We ran GAM on Co2AlGe (cobalt aluminum germanide) (P4/mmm, tetragonal) (in the unit cell of Co2AlSi) and found that its density of states within about 0.2 eV of the Fermi level is 0.314 states/eV per atom, its mean Fermi velocity is 5.395 10⁵ m/s, its spin polarisation near the Fermi level is 38.57 % and its largest spin moment on one atom is 0.654 μB.
We ran BLYP on VB3 (vanadium boride) (R-3m, rhombohedral) and found that its density of states within about 0.2 eV of the Fermi level is 0.479 states/eV per atom.
We ran HSE on ZrGe5O3 (P31m, trigonal) and found that its density of states within about 0.2 eV of the Fermi level is 0.328 states/eV per atom.
We ran LDA on CaIr2SiGe (I4mm) (-1% biaxial strain in the (100) plane) and found that its density of states within about 0.2 eV of the Fermi level is 0.274 states/eV per atom, its energy relative to the unstrained cell is 2.927 meV/atom and its mean in-plane stress, positive in tension is -2.894 GPa.
When Bi-I ((11-20)-plane biaxial strain: +1.6%, cell clamped out of plane) is calculated with r2SCAN+D4, the density of states within about 0.2 eV of the Fermi level is 0.084 states/eV per atom.
When Sc2RuIr intermetallic (Fm-3m, cubic) (in the unit cell of Sc2RuCo) is calculated with LDA, the density of states within about 0.2 eV of the Fermi level is 0.384 states/eV per atom and the mean Fermi velocity is 8.236 10⁵ m/s.
When MgZrCo (Cmcm) (at 3 GPa) is calculated with r²SCAN, the density of states within about 0.2 eV of the Fermi level is 0.624 states/eV per atom.
We ran WC on A15 Nb3Os (Pm-3n) and found that its density of states within about 0.2 eV of the Fermi level is 0.664 states/eV per atom.
When Ti2AgCu (P4mm) (on the lattice of Hf2AgCu) is calculated with HSE, the density of states within about 0.2 eV of the Fermi level is 0.535 states/eV per atom and the mean Fermi velocity is 4.112 10⁵ m/s.
We ran MS2 on WZnAl2 intermetallic (I-4m2, tetragonal) and found that its density of states within about 0.2 eV of the Fermi level is 0.137 states/eV per atom.
We ran r²SCAN on Zr3C2 (zirconium carbide) (R-3m, rhombohedral) and found that its density of states within about 0.2 eV of the Fermi level is 0.427 states/eV per atom, its Drude plasma energy (mean over directions) is 3.172 eV, its Drude plasma energy (in the basal plane) is 3.497 eV, its Drude plasma energy (along c) is 2.394 eV, its resistivity times mean free path, ρλ (mean over directions) is 20.82 10⁻¹⁶ Ω m² and its resistivity times mean free path, ρλ (in the basal plane) is 17.28 10⁻¹⁶ Ω m².
When Sc5RuAl4 intermetallic (P4/mmm, tetragonal) is calculated with HSE, the density of states within about 0.2 eV of the Fermi level is 0.296 states/eV per atom.
We ran AM05 on V2CN (P-6m2, hexagonal) and found that its density of states within about 0.2 eV of the Fermi level is 0.566 states/eV per atom and its mean Fermi velocity is 4.065 10⁵ m/s.
We ran r²SCAN on CaLaIrZn (Amm2) and found that its density of states within about 0.2 eV of the Fermi level is 0.637 states/eV per atom, its mean Fermi velocity is 3.673 10⁵ m/s, its Drude plasma energy (mean over directions) is 3.371 eV and its resistivity times mean free path, ρλ (mean over directions) is 20.36 10⁻¹⁶ Ω m².
We ran HSE06+D3(BJ) on TiPt2Se6 (titanium platinum selenide) (P-3m1, trigonal) (pressurized to 2 GPa) and found that its density of states within about 0.2 eV of the Fermi level is 0.151 states/eV per atom.
When Ga2B2N2SbAs (Cm, monoclinic) is calculated with HSE, the density of states within about 0.2 eV of the Fermi level is 0.043 states/eV per atom.
We ran GGA-PBEsol on TiMn2Ga (Fm-3m) (+1.2% biaxial strain in the (001) plane) (remark: doubtful) and found that its density of states within about 0.2 eV of the Fermi level is 0.554 states/eV per atom, its mean Fermi velocity is 1.893 10⁵ m/s, its spin polarisation near the Fermi level is -83.98 %, its largest spin moment on one atom is 1.781 μB, its energy relative to the unstrained cell is 2.827 meV/atom and its mean in-plane stress, positive in tension is 3.068 GPa.
When RhAl2In intermetallic (I-4m2, tetragonal) is calculated with r²SCAN, the density of states within about 0.2 eV of the Fermi level is 0.530 states/eV per atom, the mean Fermi velocity is 4.011 10⁵ m/s, the Drude plasma energy (mean over directions) is 4.727 eV, the Drude plasma energy (in the basal plane) is 5.012 eV, the Drude plasma energy (along c) is 4.098 eV and the resistivity times mean free path, ρλ (mean over directions) is 12.91 10⁻¹⁶ Ω m².
When Ta3Ga intermetallic (Pm-3n, cubic) is calculated with rSCAN, the density of states within about 0.2 eV of the Fermi level is 1.335 states/eV per atom.
We ran TM on Al3BP3Sb (P3m1, trigonal) (pressurized to 4 GPa) and found that its density of states within about 0.2 eV of the Fermi level is 0.163 states/eV per atom.
When Co2Sn2Si (cobalt tin silicide) (P-3m1, trigonal) is calculated with HSE, the density of states within about 0.2 eV of the Fermi level is 0.463 states/eV per atom, the elastic constant C11 is 216.1 GPa, the elastic constant C12 is 95.40 GPa, the elastic constant C13 is 53.88 GPa, the elastic constant C33 is 76.02 GPa and the elastic constant C44 is -26.03 GPa.
When Rh3Sc3Ge2Si (P-62m, hexagonal) is calculated with GGA-PBEsol, the density of states within about 0.2 eV of the Fermi level is 0.384 states/eV per atom, the shear modulus (Hill average) is 84.64 GPa, the Young's modulus (Hill average) is 215.8 GPa, the elastic constant C11 is 276.5 GPa, the elastic constant C12 is 99.04 GPa and the elastic constant C13 is 116.8 GPa.
When LaCu2Ga3 intermetallic (P6/mmm, hexagonal) ((10-10) in-plane biaxial strain of -1.6%) is calculated with r²SCAN, the density of states within about 0.2 eV of the Fermi level is 0.290 states/eV per atom and the mean in-plane stress, positive in tension is -2.884 GPa.
We ran LDA on TaCrMn intermetallic (Imma, orthorhombic) and found that its density of states within about 0.2 eV of the Fermi level is 1.487 states/eV per atom, its spin polarisation near the Fermi level is 9.41 % and its largest spin moment on one atom is 0.615 μB.
We ran LDA on CaGa6 intermetallic (P4/mmm, tetragonal) (in the unit cell of SrGa6) and found that its density of states within about 0.2 eV of the Fermi level is 0.334 states/eV per atom.
When Ge6SiC (P3m1) (+1.5% biaxial strain in the (0001) plane, other dimensions held) is calculated with GGA-PBEsol, the density of states within about 0.2 eV of the Fermi level is 0.101 states/eV per atom, the energy relative to the unstrained cell is 5.287 meV/atom and the mean in-plane stress, positive in tension is 2.773 GPa.
When full-Heusler AlCo2Mn ((111) in-plane biaxial strain of +1.2%) is calculated with r²SCAN, the density of states within about 0.2 eV of the Fermi level is 0.616 states/eV per atom, the mean Fermi velocity is 1.888 10⁵ m/s, the spin polarisation near the Fermi level is 20.91 %, the largest spin moment on one atom is 2.960 μB, the energy relative to the unstrained cell is 4.716 meV/atom and the mean in-plane stress, positive in tension is 5.314 GPa.
We ran r²SCAN on Zr3SiSe (Cmcm, orthorhombic) ((001)-plane biaxial strain: +2.4%, cell clamped out of plane) and found that its density of states within about 0.2 eV of the Fermi level is 0.529 states/eV per atom, its energy relative to the unstrained cell is 17.00 meV/atom and its mean in-plane stress, positive in tension is 5.115 GPa.
When La4Sc intermetallic (R-3m, rhombohedral) is calculated with HSE03, the density of states within about 0.2 eV of the Fermi level is 1.248 states/eV per atom.
When VPd2Cu intermetallic (P4/mmm, tetragonal) is calculated with r²SCAN, the density of states within about 0.2 eV of the Fermi level is 0.830 states/eV per atom, the mean Fermi velocity is 3.641 10⁵ m/s, the Drude plasma energy (mean over directions) is 5.196 eV, the Drude plasma energy (in the basal plane) is 5.458 eV, the Drude plasma energy (along c) is 4.625 eV and the resistivity times mean free path, ρλ (mean over directions) is 7.919 10⁻¹⁶ Ω m².
When Ni2CuIn (P4/mmm) is calculated with LDA (VWN), the density of states within about 0.2 eV of the Fermi level is 0.345 states/eV per atom and the mean Fermi velocity is 4.370 10⁵ m/s.
We ran HSE on Ta2ZnGa3 intermetallic (R-3m, rhombohedral) and found that its density of states within about 0.2 eV of the Fermi level is 0.164 states/eV per atom.